Computed values

With HSE, we obtain for a HfRhAl(010) slab (space group Pnma) (8.5-Å-thick slab) a DOS within ~0.2 eV of E_F of 0.421 states/eV per atom.
Calculations on a LaIrAl(010) slab (space group Pnma) (8.5-Å-thick slab) with GGA-PBEsol yield a DOS within ~0.2 eV of E_F of 0.706 states/eV per atom.
Calculations on a Sc2Pt2In(100) slab (space group P4/mbm) (11.3-Å-thick slab) with r²SCAN (remark: doubtful) yield a DOS within ~0.2 eV of E_F of 0.485 states/eV per atom.
With HISS, we obtain for a TiTaMo2(110) slab (space group P4mm) (4.4-Å-thick slab) a DOS within ~0.2 eV of E_F of 1.002 states/eV per atom.
Calculations on a Ni5Cu(11-20) slab (space group P-6m2) (3.7-Å-thick slab) with HSE (remark: doubtful: the cells may be in different spin or electronic states, so their differences needn't come from the stated change) yield a DOS within ~0.2 eV of E_F of 0.194 states/eV per atom, a spin polarization near E_F of 1.52 % and a largest single-site spin moment (m_max) of 1.103 μ_B.
Calculations on a CuZn3Ga(010) slab (space group Cmcm) (23.0-Å-thick slab) with r²SCAN yield a DOS within ~0.2 eV of E_F of 0.261 states/eV per atom.
With r²SCAN, we obtain for an YbH2O2Cl(010) slab (space group P2_1/m) (5.3-Å-thick slab) (remark: doubtful: the average over energy may be far from the value at the Fermi level itself, and can even change the other way) a DOS within ~0.2 eV of E_F of 2.092 states/eV per atom.
Calculations on a HfAuN(100) slab (space group I4/mmm) (7.7-Å-thick slab) with mBEEF (remark: doubtful) yield a DOS within ~0.2 eV of E_F of 0.349 states/eV per atom.
With BEEF-vdW, we obtain for Zr2ZnAl (space group Amm2) a DOS within ~0.2 eV of E_F of 1.168 states/eV per atom and a mean carrier speed at the Fermi energy of 2.863 10⁵ m/s.
Calculations on a Sc3Ru2PdIn3(10-10) slab (space group P-62m) (6.6-Å-thick slab) with r²SCAN yield a DOS within ~0.2 eV of E_F of 0.734 states/eV per atom.
With HSE, we obtain for a NbRu6Al5(001) slab (space group Immm) (6.4-Å-thick slab) a DOS within ~0.2 eV of E_F of 0.418 states/eV per atom.
Calculations on a WPd4(001) slab (space group I4/m) (9.6-Å-thick slab) with MS1 yield a DOS within ~0.2 eV of E_F of 0.837 states/eV per atom.